Simulation summary

Within r2SCAN+rVV10, the reaction Ru(tmm)(CO)3 → Ru(tmm)(CO)2* + CO (Ru(tmm)(CO)3 = tricarbonyl(trimethylenemethane)ruthenium) at a full inhibitor layer of (dimethylamino)trimethylsilane (bound by SiMe3(NMe2) + H* → SiC3H9* + C2H7N; 3.1 per nm²), less one molecule per cell, on m-HfO2(-111) with surface hydroxyls present as bridging OH (2.3 nm⁻²) and terminal OH (2.3 nm⁻²) (1.31 nm² periodic slab model) (remark: the reference layer relaxed to a lower form) is found to have an atoms-in-molecules (AIM) charge of the reacting O atom at the transition state of -1.22 e, an atoms-in-molecules (AIM) charge of the reacting Ru atom at the transition state of 0.92 e and an atoms-in-molecules (AIM) charge of the reacting C atom at the transition state of 1.12 e.
The reaction CoCp(CO)2 → Co(C5H5)(CO)* + CO (CoCp(CO)2 = dicarbonyl(cyclopentadienyl)cobalt) at a full inhibitor layer of acetic acid (bound by AcOH + OH* → C2H3O2* + H2O; 0.7 per nm²) on methylated a-SiO2 slab modeling SiOCH, bearing 2.8 Si-CH3 groups and 1.4 OH groups per nm² (1.45 nm² periodic slab model) was studied in r2SCAN+rVV10 (remark: one patch of a glass that a learned potential made; the slab may have a lower form), where its atoms-in-molecules (AIM) charge of the reacting O atom at the transition state equals -1.66 e, its atoms-in-molecules (AIM) charge of the reacting Co atom at the transition state equals 0.77 e and its atoms-in-molecules (AIM) charge of the reacting C atom at the transition state equals 1.08 e.